Nb3 Rh1 [P4/mmm, No. 123] was studied in PBEsol, where its formation energy equals -0.2 eV/atom. Within HSE06, stannite Cu2CoSiS4 (remark: not the ground state) is found to have a formation energy of -0.7 eV/atom. Within r2SCAN+D4, Al1 Ga1 In3 P5 [R3m, No. 160] (remark: doubtful: it includes the strain energy of another functional's geometry) is found to have a formation energy of -0.4 eV/atom. Ge3 Pb2 Sn3 [R3m, No. 160] was studied in rSCAN (remark: doubtful: it includes the strain energy of another functional's geometry), where its formation energy equals 0.1 eV/atom. Within r2SCAN-L, Cu1 Pd2 Sn1 [Fm-3m, No. 225] is found to have a formation energy of -0.3 eV/atom. Within PET-MAD-S 1.6 (machine-learned potential), GaAl2PBi2 [Imm2] is found to have a formation energy of -0.1 eV/atom. Within PBEsol, Cl6 Cs1 Ga1 In1 K1 [R3, No. 146] is found to have a formation energy of -1.5 eV/atom. B2 Pt6 Sr1 [P6/mmm, No. 191] was studied in vdW-DF-cx (remark: doubtful: it includes the strain energy of another functional's geometry), where its formation energy equals -0.5 eV/atom.